Calculated properties

PET-OMat-S (machine-learned potential) run on TaNb2P3 (Imm2), +0.75% shear strain between [010] and [100] finished: E_strained − E_unstrained = 0.565 meV per atom, stress in shear = 1.383 GPa